First-principles data

At the GGA-PBEsol level, a neutral Y_i center in rhombohedral Y8GeP3Te4 (R-3m) (32-atom cell) shows a DOS near E_F (about ±0.4 eV) of 0.412 states/eV per atom.
According to HISS, a neutral Sr-on-Rh antisite (site 3 of 3) in Sr2YRh4Sb3 (P-4m2) (30-atom cell) (remark: doubtful: the average over energy may be far from the value at the Fermi level itself, and can even change the other way) has a DOS near E_F (about ±0.4 eV) of 0.376 states/eV per atom.
According to rVV10, the (110) surface of PuSb2 (Cmce) (8.6 Å film) has a DOS near E_F (about ±0.4 eV) of 1.958 states/eV per atom, a DOS spin polarization near E_F of 83.19 % and a maximum local spin moment of 5.046 μ_B.
At the GGA-PBEsol level, a neutral Zr-on-Hf antisite in HfZr (P-6m2) (under +3% of biaxial strain in the (0001) plane, 36-atom cell) shows a DOS near E_F (about ±0.4 eV) of 1.038 states/eV per atom.
At the SOGGA level, a neutral H_i center in monoclinic Nb5SiAs2 (C2/c) (32-atom cell) shows a DOS near E_F (about ±0.4 eV) of 0.543 states/eV per atom.
According to HSE06 hybrid DFT, monoclinic Ag5Te2Se (C2/c) has a DOS near E_F (about ±0.4 eV) of 0.320 states/eV per atom.
At the HSE06 hybrid DFT level, YRh3P (I4mm) (remark: doubtful: the average over energy may be far from the value at the Fermi level itself, and can even change the other way) shows a DOS near E_F (about ±0.4 eV) of 0.403 states/eV per atom.
According to r2SCAN+SOC, IrAl2O6 (P42/mnm) has a DOS near E_F (about ±0.4 eV) of 0.337 states/eV per atom.
According to GGA-PBEsol, cubic LiCu3 (Pm-3m) has a DOS near E_F (about ±0.4 eV) of 0.294 states/eV per atom.
At the MS1 level, an In_Si center (site 1 of 6) in triclinic ordered Sn0.5Si3Ge1.5C2 (P1) (1 in 18) shows a DOS near E_F (about ±0.4 eV) of 0.093 states/eV per atom.
According to WC, trigonal La3Pd6Zn2Al (P-3m1) has a DOS near E_F (about ±0.4 eV) of 0.520 states/eV per atom.
At the GGA-PBEsol level, rhombohedral Al4HfZr2C6 (R3m) shows a DOS near E_F (about ±0.4 eV) of 0.151 states/eV per atom.
According to r2SCAN meta-GGA, orthorhombic La3Mn4Sn4 (Immm) (remark: not the ground state) has a DOS near E_F (about ±0.4 eV) of 0.657 states/eV per atom, a DOS spin polarization near E_F of -62.99 % and a maximum local spin moment of 4.202 μ_B.
At the r2SCAN meta-GGA level, orthorhombic ZrRu (Cmcm) shows a DOS near E_F (about ±0.4 eV) of 0.554 states/eV per atom.
At the GGA-PBEsol level, a neutral Ni vacancy (site 3 of 5) in Co3Ni5 (Pmm2) (32-atom cell) shows a DOS near E_F (about ±0.4 eV) of 1.215 states/eV per atom, a DOS spin polarization near E_F of -64.51 %, a net μ_spin per cell of 32.09 μ_B and a maximum local spin moment of 1.766 μ_B.
At the r2SCAN meta-GGA level, monoclinic Y3Cu4Si4 (C2/m) shows a DOS near E_F (about ±0.4 eV) of 0.223 states/eV per atom.
According to optB88-vdW, a Pb_In center (site 2 of 2) in monoclinic Ni6In2SnSb (P2) (1 in 6) has a DOS near E_F (about ±0.4 eV) of 0.591 states/eV per atom.
According to GGA-PBEsol, a neutral V_Rh center in tetragonal ordered MgHf0.5Zr0.5Rh2 (P4/mmm) (32-atom cell) has a DOS near E_F (about ±0.4 eV) of 0.408 states/eV per atom.
At the HSE06 hybrid DFT level, tetragonal Sr2Cu3NiAs4 (P-4m2) shows a DOS near E_F (about ±0.4 eV) of 0.318 states/eV per atom.
At the BLYP level, a neutral H interstitial in Ba4Ga (I4/m) (25-atom cell) shows a DOS near E_F (about ±0.4 eV) of 0.893 states/eV per atom.
According to rev-vdW-DF2, a Ti_Mo center in tetragonal MoCoNi2Si5 (I-4m2) (1 in 5) has a DOS near E_F (about ±0.4 eV) of 0.420 states/eV per atom.
According to HISS, monoclinic Ba3LaS4 (P2/c) has a DOS near E_F (about ±0.4 eV) of 0.255 states/eV per atom.
According to DFT-LDA, a neutral V_Ir center (4-fold site) in orthorhombic Cr2Ir3B5 (Imm2) (50-atom cell) has a DOS near E_F (about ±0.4 eV) of 0.528 states/eV per atom.
At the HSE06 hybrid DFT level, monoclinic PtPd2Ag6 (C2/m) shows a DOS near E_F (about ±0.4 eV) of 0.211 states/eV per atom.